Computed values

Formula  Space group  Case  Method  Remark  Result
Y5Rh2Au  Fmmm  Pd_Au center, 1 out of 4  HISS  -  DOS near EF (about ±0.4 eV) 0.641 states/eV per atom
Ti2Ni3Si4  P-3m1  Zr_Ti center, 1 out of 8  r2SCAN meta-GGA  -  DOS near EF (about ±0.4 eV) 0.387 states/eV per atom
Nb10Mo  C2/m  neutral O interstitial, 33-atom cell  DFT (PBEsol)  -  DOS near EF (about ±0.4 eV) 1.073 states/eV per atom
ScNi2Au  P4/mmm  -  DFT-LDA  doubtful  DOS near EF (about ±0.4 eV) 0.379 states/eV per atom
HfTi5N5  C2/m  Zr_Ti center (site 1 of 3), Zr doping level: 6.67%  DFT (PBEsol)  -  DOS near EF (about ±0.4 eV) 0.455 states/eV per atom
Heusler TiCo2Al  Fm-3m  Sc substituting for Ti, 1 in 8  DFT (PBEsol)  -  DOS near EF (about ±0.4 eV) 0.570 states/eV per atom; electron spin polarization in an energy window around EF 37.86 %; total spin moment ms of the cell 6.702 μB; largest on-site spin moment 0.520 μB
Ta2MoSi2C5  P3m1  Nb substituting for Ta (site 1 of 2), 25% Nb  TPSS  -  DOS near EF (about ±0.4 eV) 0.431 states/eV per atom
ZrWC2  P3  Hf_Zr center (6-fold site), 1 out of 9  r2SCAN+SOC  -  DOS near EF (about ±0.4 eV) 0.394 states/eV per atom
Ta5AlSi2  I4/mcm  -  r2SCAN meta-GGA  -  DOS near EF (about ±0.4 eV) 0.247 states/eV per atom
Ba5Bi2P  P-1  -  r2SCAN+SOC  -  DOS near EF (about ±0.4 eV) 0.572 states/eV per atom
Ba2Zn3Ga4Sn  P-4m2  Ba_i⁰ center, supercell size: 30 atoms  HSE06 hybrid DFT  -  DOS near EF (about ±0.4 eV) 0.242 states/eV per atom
Ba2Pt3PdZn4  P-4m2  neutral Zn vacancy (site 2 of 3), 30-atom cell  HSEsol  -  DOS near EF (about ±0.4 eV) 0.248 states/eV per atom
MAX-phase Nb2GaC  -  -  optB86b-vdW  -  DOS near EF (about ±0.4 eV) 0.409 states/eV per atom
A15 V3Au  Pm-3n  Mo_Au center, 1 out of 8  DFT (PBEsol)  -  DOS near EF (about ±0.4 eV) 1.276 states/eV per atom
Ta2Se  P4/nmm  N substituting for Se, 1 in 8  HSE06 hybrid DFT  -  DOS near EF (about ±0.4 eV) 0.382 states/eV per atom
IrSn  P-3m1  Co_Ir center, 1 out of 18  GAM  -  DOS near EF (about ±0.4 eV) 0.464 states/eV per atom
tetragonal VIr  -  As_V center, 1 out of 16  r2SCAN meta-GGA  -  DOS near EF (about ±0.4 eV) 0.896 states/eV per atom
Hf3Zr3C2N4  P3m1  Ge substituting for C (next to 6 Zr), 1 in 6  optB88-vdW  -  DOS near EF (about ±0.4 eV) 0.286 states/eV per atom
Ba2AgIn3Sn4  P-4m2  neutral In vacancy (4-fold site), 30-atom cell  HSE12s  -  DOS near EF (about ±0.4 eV) 0.304 states/eV per atom
Sb3Se4  R-3m  -  rev-vdW-DF2  -  DOS near EF (about ±0.4 eV) 0.375 states/eV per atom
YCuBC  P4/nmm  Co_Cu center, 1 out of 8  DFT-LDA  -  DOS near EF (about ±0.4 eV) 0.312 states/eV per atom
Ti2Al2Hf2C5  R-3m  -  GAM  -  DOS near EF (about ±0.4 eV) 0.251 states/eV per atom
NaLi3Ru4O8  C2/m  -  r2SCAN meta-GGA  -  DOS near EF (about ±0.4 eV) 0.457 states/eV per atom; excess enthalpy over a mechanical mixture of Pnnm LiRuO2 and Pnnm NaRuO2 3.725 meV per atom
YPt9Ga2  P4/mmm  V_Ga⁰ center, supercell size: 24 atoms  DFT (PBEsol)  -  DOS near EF (about ±0.4 eV) 0.686 states/eV per atom